Computed values

tetragonal ordered CuIn0.5Ga0.5S2 (#82), -1.5% biaxial strain in the (001) plane by PBEsol0 → computed minimum direct band gap 2.115 eV
marcasite-type FeSe2 (Pnnm) by GW (G0W0@PBE) → computed minimum direct band gap 0.878 eV
Sr2ZrTiO6 (P4/mmm) by GGA-PBEsol → computed minimum direct band gap 2.420 eV
orthorhombic PbBe4SSe4 (#44), on the lattice of CdBe4SSe4 by PBE+SOC → computed minimum direct band gap 1.250 eV
tetragonal KBiF6 (#132) by r²SCAN → computed minimum direct band gap 3.623 eV
rhombohedral ordered Ge0.75Si0.25O2 (#148), -2.4% biaxial strain in the (0001) plane by HSE06@PBE → computed minimum direct band gap 3.740 eV
trigonal Al3PAs2 (#156) by GGA-PBEsol → computed minimum direct band gap 1.911 eV
tetragonal ordered Mg0.75Zn0.25O (#123) by PBE0 → computed minimum direct band gap 6.043 eV
tetragonal SrCdF4 (#123) by GGA-PBEsol → computed minimum direct band gap 4.133 eV
bismuthinite (Bi2S3) (Pnma), -2.4% biaxial strain in the (001) plane by HSE → computed minimum direct band gap 2.048 eV; vs experiment: Bi2S3 (Pnma): smallest direct gap = 1.7 eV (electrodeposited film)
trigonal BaCa2Sb2 (#164) by HSE06@PBE → computed minimum direct band gap 2.143 eV
trigonal Li2SnN2 (#164) by GW (G0W0@PBE) → computed minimum direct band gap 2.846 eV